Computed values

[r²SCAN] non-crystalline InGaZnO4 formed by cooling at 270 kelvin per picosecond, In atom (neighbours O at 2.07, 2.08, 2.10, 2.20 and 2.26 Å; nearest metal Zn at 2.91 Å; 4.96 Å from the defect) at an O vacancy holding one H (charge 0; as H on metal; the missing O was bonded to 1 In and 3 Zn; nearest metals Zn at 1.9 Å, Zn at 2.1 Å, Zn at 2.3 Å, In at 2.5 Å and Ga at 3.7 Å) (remark: not checked against measurements; a learned potential made the glass; the structure isn't a minimum in HSE06; this method's Ga and In couplings were 30 to 70% too small in two measured radicals; the isotropic part lacks core polarization; this form is never the stable one in HSE06): isotropic ¹¹⁵In hyperfine coupling = 100 MHz, principal ¹¹⁵In hyperfine value (smallest in size) = 93.0 MHz, principal ¹¹⁵In hyperfine value (middle in size) = 94.0 MHz, principal ¹¹⁵In hyperfine value (largest in size) = 113 MHz
[optB86b-vdW on r2SCAN geometries] Nb2N (niobium subnitride) [P-31m], gold incorporated on the nitrogen sublattice, most stable of the symmetry-inequivalent sites, chemical-potential limits from the pure elements or the onset of spontaneous vacancies, other compounds neglected (remark: not checked against measurements): solution energy (Nb-rich, Au from bulk Au) = 5.12 eV, solution energy (N-rich, Au from bulk Au) = 8.27 eV
[RPBE on rescaled rev-vdW-DF2 geometries] Zr substituting for one N atom in the outermost layer of the TiN(100) surface, Zr moves off-site on relaxation (remark: the same calculation in rev-vdW-DF2 missed its lab check on pure metals; metastable, as the impurity lies lower away from the site): substitution energy (Zr taken from solid Zr, N returned to gaseous NH3 minus 3/2 H2) = 4.38 eV, segregation energy (from the like site 4.3 Å deep, negative if this site is favored) = -5.80 eV
[HSE06 on r2SCAN+rVV10 geometries] cubic (B1) Al0.67Sc0.33N with 2.08% cation-site Hf and 2.08% anion-site C substitution, fully relaxed, single Al31Sc16HfCN47 SQS (remark: this method missed its lab check): calculated band gap (counting any defect levels) = 2.13 eV
[r2SCAN on HSE06 geometries] beta-trisilicon tetranitride, titanium-carbon pair (Ti_{Si}–C_{Si}), charge -1, spin 1/2, about Cs symmetry, nucleus: Si with 4 N at 1.71 to 1.73 Å, 3.15 Å from the atom with the most spin: net spin on the atom (in its Voronoi cell) = 0.005 electrons
[r²SCAN] a-GaZnO (Ga:Zn = 1:1), Ga atom (bonded to 4 O; 3.07 Å from the defect) at interstitial H (charge -1; as H on metal; nearest metals Zn at 1.6 Å, Zn at 1.8 Å, Ga at 3.1 Å, Ga at 3.1 Å and Zn at 3.3 Å) (remark: not checked against measurements; a learned potential made the glass; usually not the lowest form at this charge; without the cell's charged background, about 0.2 eV higher per unit of positive charge; with the core hole its sign may differ): initial-state Ga 1s binding-energy shift (relative to its element's mean in the defect-free film) = 0.14 eV, initial-state Ga 1s binding-energy shift (relative to the same atom without the defect) = 0.01 eV
[r2SCAN+rVV10] bare Pt(111), O atom (bonded to Ru) of intact adsorbed RuO4, coverage 0.94 per nm²: bond length O-Ru = 1.68 Å, height above the adsorbate-free surface's top heavy atom = 4.4 Å
[r²SCAN] amorphous In-Ga oxide (In:Ga = 2:1), O atom (bonded to 2 In and 2 Ga; 3.65 Å from the defect) at interstitial H (charge -1; as a hydroxyl; nearest metals Ga at 2.3 Å, Ga at 2.4 Å, In at 2.6 Å, In at 2.8 Å and Ga at 3.0 Å) (remark: not checked against measurements; a learned potential made the glass; it may ionize in a larger cell; metals trap two of the electrons, and in HSE06 such forms are almost never as stable as charge +1; includes a lasting rearrangement of the glass; without the cell's charged background, about 0.2 eV higher per unit of positive charge; with the core hole its sign may differ): initial-state O 1s binding-energy shift (relative to its element's mean in the defect-free film) = -0.17 eV, initial-state O 1s binding-energy shift (relative to the same atom without the defect) = -0.11 eV